DFT results

| formula | space group | method | result |
|---|---|---|---|
| As1 N1 Sb1 Sr4 | Cmcm, no. 63 | r2SCAN+rVV10 | DOS at the Fermi level 0.49 per eV per atom |
| Ca2Cu2Ga | Immm | DFT-r2SCAN | Ca 3d partial density of states at the Fermi level per eV per Ca atom 0.36; Cu 3d partial density of states at the Fermi level per eV per Cu atom 0.094; Ga 4s partial density of states at the Fermi level per eV per Ga atom 0.026; Ga 4p partial density of states at the Fermi level per eV per Ga atom 0.73 |
| CaCo4Ga8 | I4/mmm | DFT-r2SCAN | magnitude of CQ(Co) 18.4 MHz; max. NQR freq. (Co) 3.93 MHz |
| Ba3 Cd1 O6 Ru1 | R-3c, no. 167 | DFT-r2SCAN | ratio of bulk modulus to shear modulus 2.56; speed of sound (longitudinal) 4.84 km/s; sound velocity vT (shear mode) 2.45 km/s; average speed of sound 2.75 km/s; Debye characteristic temperature 324 K; minimum lattice thermal conductivity 0.85 W m-1 K-1 |